| Crystal | Symmetry | System | Theory | Remark | Ground-state charge of the core-segregated defect with EF at the middle of the band gap [e] | Stable q (bulk site, EF − EV = Eg/2) [e] | ε(0/-1) − E_VBM,bulk at the core [eV] | ε(-1/-2) − E_VBM,bulk at the core [eV] | +1/0 charge-state transition energy in the bulk crystal, away from the dislocation, referenced to the bulk valence band edge [eV] | 0/-1 charge-state transition energy in the bulk crystal, away from the dislocation, referenced to the bulk valence band edge [eV] |
|---|---|---|---|---|---|---|---|---|---|---|
| Si | Fd-3m | Si-site Ni impurity at the 90-degree Shockley partial dislocation, Burgers vector 1/6⟨112⟩, line along ⟨110⟩, glide plane (111), core structure: glide set, with the double-period reconstruction, one defect per 15.4 Å of line | HSE06 on r2SCAN geometries | not checked against measurements | 0.00 | -1 | 0.66 | 0.88 | 0.12 | 0.57 |